## Ag$_{5}$Pt [P4/mmm, No. 123], neutral missing Pt atom, cell size N$_{atoms}$ = 24
GGA-PBEsol results
density of states within about 0.4 eV of the Fermi level: 0.352 states/eV per atom